ordered Mg0.75Hg0.25S (Pmn21, orthorhombic), substitutional N impurity at the S site (N_{S}), 4b (0.24, 0.34, 0.13) | HSE | trap level E_t − E_v (3+/2+): 0.36 eV | trap depth E_c − E_t (3+/2+): 2.86 eV | trap level E_t − E_v (2+/+): 0.52 eV | trap depth E_c − E_t (2+/+): 2.70 eV | trap level E_t − E_v (+/-): 1.25 eV | trap depth E_c − E_t (+/-): 1.97 eV
β-gallium(III) oxide (C2/m, monoclinic), Zr-F pair (Zr_{Ga}–F_{O}) | r²SCAN (remark: F_O–Zr_Ga(0) has rearranged away from the named sites; at or just beyond a band edge in HSE06) | trap level E_t − E_v (2+/0): 3.28 eV
α-quartz silica (P3221, trigonal), Li diffusing interstitially, q = +1 | r²SCAN | migration energy along [0 0 1]: 0.14 eV | upper bound on the 3D migration barrier: 1.03 eV
MgHgO2 (R-3m), Li on Hg's site | r2SCAN with HSE06 band edges (remark: further charges may be stable) | trap level E_t − E_v (0/-): 1.16 eV | trap depth E_c − E_t (0/-): 2.05 eV
BeCu2SiS4 (I-42m, tetragonal), missing Be atom (v_{Be}), in the growth regime where the defect forms most readily | r2SCAN with HSE06 band edges (remark: further charges may be stable) | E_form at the VBM (q = -2): 2.82 eV
stannite SnHgCu2S4, substitutional Li impurity at the Hg site (Li_{Hg}), in the growth regime where the defect forms most readily | r2SCAN with HSE06 band edges | E_form at the VBM (q = 0): 0.60 eV | E_form at the VBM (q = -1): 0.64 eV
(01-12)-oriented NbZr3C4 surface (R-3m, rhombohedral), top layer half a plane of Zr, then 2 C | r²SCAN | vertical relaxation of surface zirconium (negative towards the centre of the slab): -0.12 Å
monoclinic hafnia (P21/c, monoclinic), Li-La pair (Li_{i}–La_{Hf}) | HSE (remark: some electrons of La_Hf–Li_i(-1) may be the host's own) | E_bind (isolated defects minus complex) for (La_{Hf}-Li_{i})′ formed from La_{Hf}′ + Li_{i}^{×}: 0.20 eV
Ba(BF4)2 (C2/m), Na on Ba's site | r2SCAN with HSE06 band edges (remark: further charges may be stable) | trap level E_t − E_v (0/-): 3.17 eV | trap depth E_c − E_t (0/-): 7.46 eV
TiPtAl (P63/mmc), (0001) surface, ending in PtAl over Ti and, on the other side, ending in Ti over PtAl | r²SCAN | surface energy averaged over both terminations: 1.59 J/m2 | mean direction-averaged surface stress (tensile positive): 2.1 N/m
CrGeS3 (P21/m, monoclinic) | r2SCAN+rVV10 | calculated monolayer band gap: 0.42 eV | calculated lowest single-layer direct bandgap: 0.87 eV
VxCr1−xO2 (x = 0.25) (Pmma, orthorhombic), disordered solid solution | r2SCAN+U (remark: The cell didn't keep the structure that is given, since the atoms of one kind of site moved 0.10 Å together, so its values are those of a distorted form) | average sphere-integrated spin moment magnitude per Cr atom: 2.04 μB | average sphere-integrated spin moment magnitude per V atom: 0.31 μB | average sphere-integrated spin moment magnitude per O atom: 0.11 μB
ordered Hf0.5Zr0.5O2 (Pc, monoclinic), substitutional Ga impurity at the Hf site (Ga_{Hf}), alloy with ordered site occupancy | HSE (remark: some electrons of Ga_Hf(-3) may be the host's own; the host may rearrange around Ga_Hf(-3)) | metastable trap level E_t − E_v (2-/3-): 5.17 eV | metastable trap depth E_c − E_t (2-/3-): 0.41 eV
lithiowodginite (Ta3LiO8), (22-1) facet, top layer O, then O, 2 O, O, O and LiTa3, from the bulk band edges | HSE | IP: 8.8 eV
LiAu2Br5 (P1) | r2SCAN+rVV10 | energy above the hull (EAH): 90 meV/atom | cohesive energy (E_coh): 2.56 eV per atom | ρ_calc: 5.61 g/cc | ΔE_f with SOC: -0.471 eV per atom
ordered Cd0.5Zn0.5Se (R3m, rhombohedral), substitutional F impurity at the Se site (F_{Se}), Wyckoff 3a (0, 0, 0.62), at the chemical potential limit that most favors the defect | r2SCAN+rVV10 with HSE06 band edges | formation energy with the Fermi level at midgap: 0.47 eV